{"formula": "Ni4Cu3Sn7", "sg": "P3m1", "case": "on the lattice of Ni4Cu3In7", "xc": "DFT-PBEsol", "computed band gap [eV]": 0.0}
{"formula": "trigonal AlBNP", "sg": "P3m1, no. 156", "case": "biaxial ε_∥ = -2%, (0001) plane", "xc": "HSE06@PBE", "computed band gap [eV]": 1.7}